Calculated properties

Ba2BiAlO6 (Fm-3m), holes
functional: r2SCAN + spin-orbit coupling
remark: The undoped crystal's own electrons and holes change the coefficient by 10 μV/K or more up to 10¹⁸ per cm³ at 300 K, up to 10²⁰ at 600 K and up to 10²⁰ at 900 K, and the second set's often at heavier doping and lower temperature too. Those values, of which some even have their sign reversed, hang on the gap, and on giving electrons and holes the same relaxation time. r2SCAN usually makes a gap too narrow. HSE06 gives these bands a gap of 1.24 eV
S at carrier concentration 1e+18 cm⁻³ and T = 900 K: -122 μV K⁻¹
S at carrier concentration 1e+19 cm⁻³ and T = 900 K: -97 μV K⁻¹
S at carrier concentration 1e+20 cm⁻³ and T = 900 K: 248 μV K⁻¹
S at carrier concentration 1e+21 cm⁻³ and T = 900 K: 243 μV K⁻¹